Q: What does r²SCAN give for Ca3IrAl3Si2 [P-62m]?
A: The formation energy per atom is -0.61 eV per atom.

Q: What does r²SCAN give for Ca6Au3Ge5 [No. 8]?
A: The elastic shear modulus is 35.1 GPa, the Young's modulus is 88.1 GPa, the Poisson's ratio is 0.25, the mass per unit volume is 6.05 g/cc, the B is 59.3 GPa and the universal anisotropy index A^U is 0.11.

Task: estimate the r2SCAN+U+rVV10 result for FeSCl7 [No. 14].
Answer: electron band mass 14.00 m_0

Task: estimate the r²SCAN result for Y3MgC4 [Immm].
Answer: width of the hyperbolic frequency range 0.00 eV and average imaginary part of the interband relative permittivity (800–2500 nm) 21

Q: What does r2SCAN+U give for Ba2CuIr3O12 [No. 2]?
A: The Bader volume averaged over Ba sites is 24.2 Å3, the Bader volume averaged over Cu sites is 9.2 Å3, the Bader volume averaged over Ir sites is 10.8 Å3 and the Bader volume averaged over O sites is 11.9 Å3.

Task: estimate the r²SCAN result for Cr2FeIr3 [Cmmm].
Answer: avg. Bader charge (Cr) 0.99 e, avg. Bader charge (Fe) 0.63 e and avg. Bader charge (Ir) -0.87 e

Task: estimate the r²SCAN result for Zr4Co7Si6 [No. 229] (remark: metallic, and in good metals electrons carry most of the heat).
Answer: bulk modulus divided by modulus of rigidity 1.51, longitudinal wave velocity 7.19 km/s, shear-wave speed cs 4.26 km/s, Debye sound velocity vD 4.72 km/s, Debye temperature (ΘD) 592 K and κph,min 1.5 W/(m·K)

Task: estimate the r²SCAN result for Sc3MoB7 [No. 63].
Answer: formation energy per atom -0.78 eV per atom